Simulation summary

Cu(100) (clean surface), ordered monolayer of the alcohol C10H5F17O (R-OH → RO* + ½ H2, R = 1H,1H,2H,2H-perfluorodecyl) by optB88-vdW on rev-vdW-DF2 geometries (remark: this kind of calculation missed its lab check) → packing density with the lowest energy per molecule (out of 2.25, 2.63 and 3.16) 2.63 molecules/nm²
bare Au(111), ordered monolayer of the amine C4H11N (R-NH2 → RNH2*, R = butyl) by r2SCAN+rVV10 on rev-vdW-DF2 geometries (remark: this kind of calculation missed its lab check; without the herringbone reconstruction; at one density or more, not every molecule is bonded to the surface) → packing density with the lowest energy per molecule (out of 3.92, 4.58 and 5.49) 3.92 molecules/nm²
bare tetragonal SrTiO3(001), TiO2-ended, ordered monolayer of the sulfonic acid C4H10O3S (R-SO3H → RSO3* + H*, R = butyl, H* on a surface anion) by rev-vdW-DF2 (remark: this kind of calculation missed its lab check) → packing density with the lowest energy per molecule (out of 2.2, 3.3 and 4.95) 3.30 molecules/nm²
unfunctionalized MgO(100), ordered monolayer of the phosphonic acid C10H6F17O3P (R-PO(OH)2 → RPO3H* + H*, R = 1H,1H,2H,2H-perfluorodecyl, H* on a surface anion) by BEEF-vdW on rev-vdW-DF2 geometries (remark: this kind of calculation missed its lab check; at one density or more, protons moved, so the layer isn't quite the equation's product; at one density or more, the molecules pull a cation off the surface, and may etch it) → packing density with the lowest energy per molecule (out of 2.84, 3.25 and 3.79) 3.79 molecules/nm²
unfunctionalized TiN(100), ordered monolayer of the thiol C7H8S (R-SH → RS* + ½ H2, R = benzyl) by rev-vdW-DF2 (remark: this kind of calculation missed its lab check) → packing density with the lowest energy per molecule (out of 3.2, 3.74 and 4.48) 3.74 molecules/nm²
unfunctionalized AlN(10-10), ordered monolayer of the amine C4H11N (R-NH2 → RNH2*, R = butyl) by rev-vdW-DF2 (remark: this kind of calculation missed its lab check; at one density or more, protons moved, so the layer isn't quite the equation's product) → packing density with the lowest energy per molecule (out of 2.59, 3.24 and 4.32) 2.59 molecules/nm²
Rh(111) (clean surface), ordered monolayer of the phosphonic acid C10H6F17O3P (R-PO(OH)2 → RPO3* + H2, R = 1H,1H,2H,2H-perfluorodecyl) by BEEF-vdW on rev-vdW-DF2 geometries (remark: this kind of calculation missed its lab check) → packing density with the lowest energy per molecule (out of 2.3, 2.68 and 3.22) 3.22 molecules/nm²
clean h-La2O3(0001) surface, ordered monolayer of the sulfonic acid C18H38O3S (R-SO3H → RSO3* + H*, R = octadecyl, H* on a surface anion) by rev-vdW-DF2 (remark: this kind of calculation missed its lab check; at one density or more, includes a rearrangement of the surface) → packing density with the lowest energy per molecule (out of 2.99, 3.74 and 4.99) 3.74 molecules/nm²
Pd(111) (clean surface), ordered monolayer of the phosphonic acid C6H7O3P (R-PO(OH)2 → RPO3H* + ½ H2, R = phenyl) by BEEF-vdW on rev-vdW-DF2 geometries (remark: this kind of calculation missed its lab check; r2SCAN+rVV10's magnetism here may be an artefact; at one density or more, without spin, though the layer may be magnetic) → packing density with the lowest energy per molecule (out of 3.81, 4.36 and 5.09) 3.81 molecules/nm²
unfunctionalized ZrN(100), ordered monolayer of the amine C12H27N (R-NH2 → RNH2*, R = dodecyl) by rev-vdW-DF2 (remark: this kind of calculation missed its lab check) → packing density with the lowest energy per molecule (out of 3.18, 3.82 and 4.77) 3.18 molecules/nm²
bare W(110), ordered monolayer of the phosphonic acid C11H23O3P (R-PO(OH)2 → RPO3H* + ½ H2, R = undec-10-enyl) by BEEF-vdW on rev-vdW-DF2 geometries (remark: this kind of calculation missed its lab check) → packing density with the lowest energy per molecule (out of 3.54, 4.04 and 4.72) 4.72 molecules/nm²
unfunctionalized RuAl(110), ordered monolayer of the carboxylic acid C12H24O2 (R-COOH → RCOO* + ½ H2, R = undecyl) by rev-vdW-DF2 (remark: this kind of calculation missed its lab check; r2SCAN+rVV10's magnetism here may be an artefact) → packing density with the lowest energy per molecule (out of 3.19, 3.99 and 5.32) 5.32 molecules/nm²